{"formula": "PbBe2Si2O7", "sg": "Pmn21", "xc": "G0W0 with spin-orbit coupling", "computed energy gap [eV]": 6.1}
{"formula": "Y₁₁Al₂₃Ge₂N₃₆", "sg": "P1", "xc": "r²SCANh", "computed energy gap [eV]": 2.1}
{"formula": "Rb₈HBr₄F₃", "sg": "R3̄m", "xc": "HSE06", "computed band gap including spin-orbit coupling [eV]": 4.70}
{"formula": "chalcopyrite CuBS₂", "case": "(110) surface plane", "xc": "r2SCAN", "surface energy [J m⁻²]": 0.4}
{"formula": "Ca₃V₁₇O₂₀", "sg": "C2/m", "xc": "r²SCAN+U", "formation enthalpy [eV per atom]": -2.3}
{"formula": "CsRbHf₄Zr₄N₁₀", "sg": "P2/m", "xc": "r²SCAN+rVV10", "bulk modulus B0 [GPa]": 175}
{"formula": "LiMg₂Cd₂AlTe₆", "sg": "C222", "xc": "HSE06+D3", "computed Eg^dir [eV]": 2.70, "computed band gap including spin-orbit coupling [eV]": 2.41, "crystallographic density Dx [g/cc]": 4.78, "formation energy ΔEcp relative to the most competing phases [meV atom⁻¹]": 28}
{"formula": "ScNi₄Sn", "sg": "F4̄3m", "case": "(110) surface plane, no spin", "xc": "r2SCAN", "surface energy [J m⁻²]": 1.8}